Q: What does HSE06 give for lithium replacing hafnium (Li_Hf) in monoclinic HfO2 [#14] (most stable geometry for each charge state) (remark: not checked against measurements)?
A: The change in formation energy at a hydrostatic volume change of -1.5% (charge -1, Fermi level at the valence band top) is 41 meV, the change in formation energy at a hydrostatic volume change of +1.5% (charge -1, Fermi level at the valence band top) is -7 meV, the change in formation energy at -2% biaxial strain in the (001) plane (charge -1, Fermi level at the valence band top) is 10 meV, the change in formation energy at +2% biaxial strain in the (001) plane (charge -1, Fermi level at the valence band top) is -119 meV, the change in formation energy at -1% strain under uniaxial stress along [100] (charge -1, Fermi level at the valence band top) is 83 meV and the change in formation energy at +1% strain under uniaxial stress along [100] (charge -1, Fermi level at the valence band top) is -82 meV.